First-principles data

crystal	symmetry	system	lab value	theory	result
Al<sub>2</sub>Cu	No. 164	biaxially strained by +2% in the (0001) plane ({111} in cubic notation)	-	PBEsol	lattice parameter along the a axis 2.889 Å; lattice constant c 6.100 Å
Al3As2Sb	I-4m2	S substituting for Sb, 1 in 5	-	PBE	lattice parameter along the a axis 4.118 Å; lattice constant c 17.66 Å; ⟨d⟩ from the doped site to its 4 NNs 2.470 Å; ΔV<sub>atom</sub>/V<sub>atom</sub> -2.610 %
SSeSn	No. 156	phosphorus-on-selenium substitution (P<sub>Se</sub>) (site 1 of 5), 20% P substitution	-	r2SCAN+D3(BJ)	lattice parameter along the a axis 3.787 Å; lattice constant c 28.97 Å; ⟨d⟩ from the doped site to its 3 NNs 2.428 Å; ΔV<sub>atom</sub>/V<sub>atom</sub> -2.255 %
alpha-tantalum hemicarbide	-	-	a = 3.091 Å (α, hexagonal)	PBEsol	lattice parameter along the a axis 3.097 Å; lattice constant c 4.923 Å
AlAs (aluminum arsenide)	-	cadmium-on-aluminum substitution (Cd<sub>Al</sub>), 1/16 substitution	-	PBEsol	lattice parameter along the a axis 5.704 Å; ⟨d⟩ from the doped site to its 4 NNs 2.586 Å; ΔV<sub>atom</sub>/V<sub>atom</sub> 1.031 %
beta-silicon nitride	-	oxygen-on-nitrogen substitution (O<sub>N</sub>) (site 1 of 2), 1/16 substitution	-	PBE	lattice parameter along the a axis 7.648 Å; lattice constant c 2.989 Å; ⟨d⟩ from the doped site to its 3 NNs 1.825 Å; ΔV<sub>atom</sub>/V<sub>atom</sub> 0.862 %
GaH<sub>3</sub>Zr	No. 15	-	-	PBEsol	lattice parameter along the a axis 3.494 Å; lattice parameter b 10.70 Å; lattice constant c 5.453 Å
Al<sub>2</sub>AsIn<sub>3</sub>Sb<sub>4</sub>	No. 8	silicon-on-indium substitution (Si<sub>In</sub>) (site 2 of 3), 1/9 substitution	-	PBE	lattice parameter along the a axis 14.91 Å; lattice parameter b 4.497 Å; lattice constant c 11.00 Å; ⟨d⟩ from the doped site to its 4 NNs 2.613 Å; ΔV<sub>atom</sub>/V<sub>atom</sub> -1.079 %